{"formula": "A-type lanthanum oxide", "case": "Si–Sr complex (Si_La–Sr_La), charge +1, spin 1/2, about C1 symmetry, nucleus: La with 7 O at 2.35 to 2.70 Å, 2.7 Å from the atom with the most spin", "xc": "HSE06", "remark": "a lower, rearranged state exists; the isotropic part lacks core polarization", "isotropic ¹³⁹La hyperfine coupling a [MHz]": -13.5, "axial ¹³⁹La hyperfine coupling b (A∥ = a + 2b) [MHz]": -1.68}